DFT results

compound	symmetry	system	observed	functional	remark	result
rhombohedral Zn3Cd2S3Se2	#160	-	-	PBEsol	-	energy of formation -0.67 eV/atom
Ni	-	(311) surface, 5.2 Å film	Ni (Fm-3m): mean surface energy = 2.28 J/m² (solid-vapor surface)	PBE	doubtful: it includes the strain energy of another functional's geometry	surface energy 2.81 J/m2
tetragonal PdF2	-	(100) surface, 9.6 Å film	-	PBEsol	-	mean distance to the nearest neighbour 2.084 Å; distance between the film's outermost nuclei 9.152 Å; shortest distance between two atoms 2.071 Å
tetragonal Hf2MgN3I	#123	neutral native N interstitial, 28-atom cell	-	r2SCAN	-	density of states within about 0.4 eV of the Fermi level 0.122 states/eV per atom
B2 RuAl	-	(110) surface, 6.4 Å film	-	r2SCAN	-	work function 4.75 eV
hexagonal Pt3NaB	#191	-	-	r2SCAN	-	density of states within about 0.4 eV of the Fermi level 0.274 states/eV per atom
fluorite-type CoSi2	Fm-3m	neutral Si vacancy, 24-atom cell	-	PW91	-	density of states within about 0.4 eV of the Fermi level 0.458 states/eV per atom
GaAlNP	P3m1	(11-20) surface, 8.7 Å film	-	LDA	-	electron affinity 4.42 eV
L12 FeNi3	Pm-3m	(111) surface, 4.0 Å film	-	LDA	doubtful: it includes the strain energy of another functional's geometry	surface energy 2.63 J/m2
cubic Be4TeO7	#216	neutral Te monovacancy, 48-atom cell, from the pure elements	-	SevenNet-0 (machine-learned potential)	-	defect formation energy 13.74 eV
FeS	-	Au substitutional on Fe in a sheet, 12.5% Au	-	LDA	-	height between the outermost atoms 2.462 Å; mean distance from the doped site to its 4 nearest neighbours 2.381 Å; change in area per atom 3.738 %
orthorhombic ZnMg2O3	#71	(001) surface, 4.5 Å film	-	PBE	-	electron affinity 3.49 eV
trigonal Mo3WSe6Te2	#156	neutral Te monovacancy (site 2 of 2), 36-atom cell	-	PBE	-	calculated widest gap near the Fermi level 0.256 eV; calculated gap between filled and empty levels 0.088 eV
tetragonal TiZrSn2O6	#99	-	-	PBE	-	mean electronic relative permittivity 6.254; long-wavelength refractive index (mean over directions) 2.501
Ta2PdS6	C2/m	sheet, 2 layers	-	rev-vdW-DF2	-	work function 5.63 eV
B2AsSb	R3m	(11-20) surface, 3.5 Å film	-	PBE	doubtful: it includes the strain energy of another functional's geometry	surface energy 0.87 J/m2